A surface Mo atom (bonded to H and 10 Mo, and to 2 C and Ru of the adsorbate; 0.3 Å above the adsorbate-free surface's top heavy atom) beside intact adsorbed RuCpEt(CO)2 on pristine Mo(110) (at a coverage of 0.89/nm²) was studied in PBEsol ΔSCF on r²SCAN+rVV10 geometries (remark: its lab check passed, but had no case like this), where its core-level Mo 3d5/2 binding energy (from the Fermi level, calibrated to one measured line) equals 228.10 eV and its core-level Mo 3d5/2 binding-energy shift (relative to the substrate's own line) equals 0.20 eV.